SOGGA11 predicts that orthorhombic yttrium(III) selenide in Fddd has a cell volume per atom of 30.1 A^3/atom.
PET-MAD-S 1.6 (machine-learned potential) gives orthorhombic ordered CsMg0.5Zn0.5As0.75P0.25 in Fmm2 a Hill-averaged shear modulus GH of 18.65 GPa, an E_Hill of 44.46 GPa, a νH of 0.192, a vL (polycrystal) of 3.263 km/s, a polycrystalline shear wave velocity of 2.014 km/s and a θD from the mean sound velocity of 215.1 K.
MS2 gives tetragonal Al3Ir2 in I4/mmm a calculated band gap of 0.00 eV.
HSE06 hybrid DFT gives orthorhombic MoSi4Ti in F222 a formation energy from the elements of -0.54 eV per atom.